Simulation summary

| formula | space group | method | ΔHf [eV atom⁻¹] |
|---|---|---|---|
| Cd1 Se1 Sn1 Te1 | P6_3mc | r2SCAN+rVV10 | -0.34 |